formula & system & method & remark & total electron-impact ionization cross section Q$_{ion}$(10 eV) [Å²] & total electron-impact ionization cross section Q$_{ion}$(12 eV) [Å²] & total electron-impact ionization cross section Q$_{ion}$(15 eV) [Å²] & total electron-impact ionization cross section Q$_{ion}$(20 eV) [Å²] & total electron-impact ionization cross section Q$_{ion}$(30 eV) [Å²] & total electron-impact ionization cross section Q$_{ion}$(50 eV) [Å²] \\
\hline
gaseous Pt(vtms)(CO)2 & name: dicarbonyl(vinyltrimethylsilane)platinum & binary-encounter-Bethe (BEB) theory on Hartree-Fock orbitals with an ωB97M-V threshold & not checked against measurements & 0.180 & 0.926 & 3.25 & 8.73 & 17.5 & 25.0 \\